At the r2SCAN+rVV10 level, EuTlBr₃ (Cmcm, #63) shows a volume magnetization μ0M of 0.48 T.